[r²SCAN] AgGaAl (No. 107): formation energy per atom = 0.07 eV per atom
[HSE06] CdSiAsP (Cc): calculated electronic band gap = 1.82 eV
[r²SCAN] Zr₂VNi (No. 123): reflectance at 450 nm = 45 %, reflectance at 550 nm = 55 %, reflectance at 633 nm = 57 %, reflectance at 650 nm = 57 %
[r2SCAN+U] Na₂BaCrO₄ (No. 121): ⟨V_Bader⟩(Na) = 8.5 Å^3, ⟨V_Bader⟩(Ba) = 24.8 Å^3, ⟨V_Bader⟩(Cr) = 8.3 Å^3, ⟨V_Bader⟩(O) = 17.1 Å^3
[HSE06] Sr4OF6 (P42/nmc): calculated minimum direct band gap = 5.47 eV, calculated energy gap including spin-orbit interaction = 5.47 eV
[r2SCAN+U+rVV10 shifted to the HSE06 gap] Fe₂GaCl₈ (No. 8): n_b(589 nm) = 1.88, n(589 nm) at 32° from the a axis = 1.92, refractive index at 589 nm at 31° to the c axis = 1.99
[r2SCAN+U] Tl₂AcPu₃O₁₂ (No. 12): 5f orbital population per Ac atom (occupied states) = 0.4, VBM-referenced center of mass of the occupied Ac 5f partial DOS = -2.20 eV, 6d orbital population per Pu atom (occupied states) = 1.6, VBM-referenced center of mass of the occupied Pu 6d partial DOS = -3.59 eV, 5f orbital population per Pu atom (occupied states) = 4.7, VBM-referenced center of mass of the occupied Pu 5f partial DOS = -2.04 eV
[r²SCAN] Nb₂VRu₃ (No. 51): ⟨V_Bader⟩(Nb) = 13.2 Å^3, ⟨V_Bader⟩(V) = 9.4 Å^3, ⟨V_Bader⟩(Ru) = 18.0 Å^3
[r²SCAN] Cu₃NbTeSe₃ (No. 160): valence-band separation E_v1 − E_v2 = 0.00 eV
[r²SCAN] Sc₂IrPtGa₄ (No. 38): 3d orbital population per Sc atom (occupied states) = 1.8, normalized first moment of the occupied Sc 3d projected density of states about E_F = -2.15 eV, 5d orbital population per Ir atom (occupied states) = 8.1, normalized first moment of the occupied Ir 5d projected density of states about E_F = -2.79 eV, 5d orbital population per Pt atom (occupied states) = 8.9, normalized first moment of the occupied Pt 5d projected density of states about E_F = -3.94 eV
[r2SCAN+U] KNa2CoO4 (I-42m): magnetic moment per atom = 0.00 μ_B/atom
[r2SCAN+U] Mg₂MnWO₆ (No. 146): CBM effective mass = 3.10 m_e